{"compound": "Ge2ON2", "space_group": "Imm2", "method": "r²SCAN + SOC", "valence spin splitting [meV]": 0.00, "conduction spin splitting [meV]": 0.00}
{"compound": "K2H4TeO6", "space_group": "C2/c, monoclinic", "method": "r²SCAN+rVV10 shifted to the HSE06 gap", "refractive index at 589 nm (along b)": 1.59, "refractive index at 589 nm (at 18° from a)": 1.60, "refractive index at 589 nm (at 13° from c)": 1.62}
{"compound": "Tl3As2Br9", "space_group": "Cm, monoclinic", "method": "r²SCAN+rVV10", "electrons per atom (filled shells, Br 4p)": 5.3, "band centre from the valence band top (filled shells, Br 4p) [eV]": -2.07}
{"compound": "Ti3NiIr2Ga3", "space_group": "P-62m, hexagonal", "method": "r2SCAN meta-GGA", "calculated band gap [eV]": 0.00}
{"compound": "Sc2NpO6", "space_group": "P4_2/mnm, tetragonal", "method": "r²SCAN+U", "sizes of spin moments (with spin-orbit coupling, Np) [μB]": 0.98}
{"compound": "Zr5Mn4Pd", "space_group": "P4/mmm, tetragonal", "method": "r2SCAN meta-GGA", "field gradient Vzz (Pd) [×10²¹ V/m²]": -1.98, "field gradient's asymmetry (Pd)": 0.00, "quadrupole coupling size (Pd) [MHz]": 31.5, "highest NQR line (Pd) [MHz]": 9.46}
{"compound": "Sc3Mn2PtGe3", "space_group": "Amm2, orthorhombic", "method": "r2SCAN meta-GGA", "shear modulus [GPa]": 68.9, "Young's modulus [GPa]": 170, "Poisson ratio": 0.24, "density [g/cm³]": 7.06, "hydrostatic bulk modulus [GPa]": 107, "universal anisotropy index": 0.15}
{"compound": "Na2Co(CO3)2", "space_group": "P-1, triclinic", "method": "r²SCAN+U", "quadrupole coupling size (Co) [MHz]": 94.5, "highest NQR line (Co) [MHz]": 19.9, "field gradient Vzz (C) [×10²¹ V/m²]": 3.05, "field gradient's asymmetry (C)": 0.02}